Simulation summary

GGA-PBE predicts that a (010)-oriented orthorhombic Ba2Ge surface in Pnma, orthorhombic (8.2 Å thin film) has a WF of 2.22 eV. GGA-PBEsol predicts that a (010)-oriented orthorhombic ordered Hf0.5Ti0.5N surface in Pmmn, orthorhombic (8.7 Å thin film) has a WF of 2.45 eV. GGA-PBEsol gives a (001)-oriented orthorhombic tungsten monophosphide surface (9.3 Å thin film) a WF of 4.89 eV. optB88-vdW predicts that a (11-20)-oriented rhombohedral TaSiC2 surface in R3m, rhombohedral (4.8 Å thin film) has a WF of 4.72 eV. DFT-LDA predicts that a (11-20)-oriented hexagonal molybdenum monophosphide surface (8.1 Å thin film) has a WF of 4.61 eV. GGA-PBEsol predicts that a (0001)-oriented rhombohedral Al3Ni2 surface in R-3m, rhombohedral (9.9 Å thin film) has a WF of 4.34 eV. GGA-PBE predicts that a (010)-oriented MnP-type palladium monogermanide surface in Pnma, orthorhombic (7.2 Å thin film) has a WF of 4.48 eV. r²SCAN predicts that a (101)-oriented tetragonal ThBiSe surface in P4/nmm, tetragonal (11.6 Å thin film) has a WF of 3.94 eV. GGA-PBEsol gives a (100)-oriented tetragonal WGeSi surface in I4mm, tetragonal (9.8 Å thin film) a WF of 4.91 eV. GGA-PBEsol gives the (100) surface of LiYAlSi2 in Imm2 (6.0 Å film) a WF of 3.89 eV. rev-vdW-DF2 gives a (110)-oriented orthorhombic TiWSi4 surface in F222, orthorhombic (4.1 Å thin film) a WF of 4.42 eV. PBE+D3(BJ) predicts that a two-dimensional (2D) nanosheet of monoclinic HfSnS2Se2 in Pm, monoclinic (2-layer stack) (remark: doubtful) has a WF of 5.83 eV. GGA-PBE gives the (0001) surface of KMo3Te3 in P63/m (6.8 Å film) a WF of 3.95 eV. GGA-PBEsol gives a (110)-oriented tetragonal Ti2RuCu surface in P4/mmm, tetragonal (6.5 Å thin film) a WF of 4.42 eV. r²SCAN predicts that a (11-20) film of PtNiAl3 (about 8 Å thick, with Ru for the outermost Al) (remark: doubtful) has a WF of 4.81 eV. GGA-PBE predicts that the (11-20) surface of 1H-CaAlSi in P-6m2 (4.2 Å film) has a WF of 3.77 eV. DFT-LDA gives the (11-20) surface of PdAu in R-3m (7.0 Å film) a WF of 5.29 eV. r²SCAN gives the (10-11) surface of Ga3Ge2 in R-3m (10.5 Å film) a WF of 4.19 eV. GGA-PBEsol predicts that a (100)-oriented orthorhombic CoPtSi2 surface in Pmn2_1, orthorhombic (8.6 Å thin film) has a WF of 4.85 eV. r2SCAN+rVV10 predicts that a (001)-oriented orthorhombic tricobalt boride surface in Pnma, orthorhombic (6.5 Å thin film) (remark: doubtful) has a WF of 4.94 eV. GGA-PBE gives a (100)-oriented tetragonal RhAuPb4 surface in I422, tetragonal (10.4 Å thin film) a WF of 3.64 eV. GGA-PBE gives the (100) surface of Fe2CoNi in I-4m2 (5.3 Å film) a WF of 4.47 eV. GGA-PBEsol gives a (010)-oriented monoclinic trisilver tetroxide surface in P2_1/c, monoclinic (4.6 Å thin film) a WF of 6.35 eV. PBE+D4 gives a neutral Bi-on-Se antisite (site 6 of 6) in a sheet of Bi3SbSe6 (20-atom cell) (remark: doubtful) a WF of 5.28 eV.